{"compound": "InGaZnO4 (amorphous, low density, 5.53 g/cm³)", "system": "Zn atom (bonded to 4 O; 3.15 Å from the defect) at an O vacancy (charge 0; the missing O was bonded to 1 In, 1 Ga and 1 Zn; nearest metals Ga at 1.6 Å, In at 1.8 Å, Zn at 1.9 Å, Zn at 3.1 Å and Zn at 3.1 Å)", "method": "r2SCAN", "remark": "such values missed their lab check; a learned potential made the glass; includes a lasting rearrangement of the glass", "⁶⁷Zn quadrupole coupling C_Q (eQV_zz/h) [MHz]": 23.4, "electric field gradient asymmetry parameter": 0.70}
{"compound": "gaseous Al(NH2)3", "system": "name: triamidoaluminium", "method": "ωB97M-V//ωB97X-D3(BJ)", "cation energy change on optimisation from the neutral molecule's geometry [eV]": -0.29}
{"compound": "dissociative attachment process e + CO2 → O⁻ + CO in the gas phase", "method": "B2GP-PLYP-D3(BJ)//ωB97X-D3(BJ)", "remark": "not checked against measurements", "minimum energy thermochemically required for the reaction at 0 K [eV]": 4.11}
{"compound": "polar o-Hf0.5Zr0.5O2 with 6.25% of the cations replaced by Y and 1.56% of the O sites left vacant as compensation", "system": "(111) film at +2% biaxial strain, one quasi-random Hf15Zr15Y2O63 cell, uniform polarization reversal with oxygen crossing the cation planes, through Pbcm", "method": "HSE06 on r2SCAN+rVV10 geometries", "calculated band gap (at the transition state) [eV]": 4.95}
{"compound": "beta-Si3N4", "space_group": "P63/m", "system": "Ge on Si's site next to a vacancy of Si, in its lowest form at each charge", "method": "r2SCAN", "remark": "the supercell may bias an open shell's anisotropy; not checked against measurements", "sensitivity of the defect formation energy to biaxial tensile strain in the (001) plane, charge state -1, electron chemical potential at the VBM [meV/%]": -14, "strain derivative of the defect formation energy for uniaxial stress along [100] (tensile strain positive), charge state -1, EF at the VBM, minimum over defect orientations [meV/%]": -62, "strain coefficient of the formation energy (tension positive) for uniaxial loading along [100] with free lateral relaxation, most positive over orientations, charge -1, Fermi level at EV [meV/%]": 102}
{"compound": "homogeneous gas reaction in which MoBr4 oxidatively adds NH3 to afford MoH(NH2)Br4", "method": "r2SCAN-D4//ωB97X-D3(BJ)", "remark": "the same calculation in ωB97M-V missed its lab check on activation energies", "ΔH‡ (298 K, singlet path, vs. separated reactants) [kJ mol⁻¹]": 141.1}
{"compound": "gallium antimonide", "system": "substitutional erbium impurity at the gallium site", "method": "r2SCAN+rVV10", "QTAIM charge of the Er atom with the defect in the 0 charge state [e]": 1.58}
{"compound": "Σ5 (210) symmetric tilt grain boundary about the [001] axis in L12 Al3Sc, with Ag substituting for Sc", "system": "2.68 solute atoms per nm²", "method": "PBEsol + Landauer transport", "remark": "the same calculation in r2SCAN missed its lab check on pure metals' clean boundaries; may not be converged", "impurity-induced excess boundary resistance (resistance × area) [fΩ m²]": 0.86, "resistance-area product [fΩ m²]": 2.34, "⟨R⟩, average electron reflection probability [%]": 57.5, "conductance per area from the Landauer formula [×10¹⁵ S/m²]": 0.2458}
{"compound": "O_i point defect near the interface of a-Al2O3 on a-InGaZnO4", "system": "1.5 Å into the amorphous InGaZnO4 from interface 1, bonded to 1 O at charge +2, bonded to 1 Al + 1 Ga at charge -2", "method": "HSE06", "remark": "one site in one model", "total spin magnetisation in charge state 0 [μ_B]": 0.00, "nearest-neighbour distance of the O atom (O–O), q = 0 [Å]": 1.445, "IAO partial charge on O (charge state 0) [e]": -0.45}
{"compound": "monoclinic zirconium dioxide", "system": "substitutional molybdenum impurity at the zirconium site, net spin 1 μB at charge +1 and 2 μB at charge 0", "method": "r2SCAN", "remark": "this method missed its lab check", "(0/1+) charge transition level above the VBM [eV]": 2.11, "(0/1+) charge transition level below the CBM [eV]": 2.04}
{"compound": "an antiparallel bilayer of SnS2 on GaSe in AbbA CbA stacking", "system": "sites lettered from the bottom, anions in capitals, strained to a common lattice", "method": "rev-vdW-DF2", "remark": "not checked against measurements", "potential step (top vacuum minus bottom vacuum) [mV]": -143.2, "wavenumber of the rigid-layer shear mode [1/cm]": 17.7, "LB mode frequency (rigid-layer approximation) [1/cm]": 28.0}
{"compound": "P42/nmc tetragonal ZrO2 containing 12.5% silicon on the metal sites", "system": "stress-free, one quasi-random Zr28Si4O64 cell", "method": "LDA", "remark": "the same calculation in r2SCAN+rVV10 missed its lab check; the monoclinic phase is strongly distorted; a more distorted form of the stress-free monoclinic phase is lower; the tetragonal cell is distorted, and is tetragonal only on average", "energy referenced to the monoclinic P2_1/c phase [meV per formula unit]": -66.8}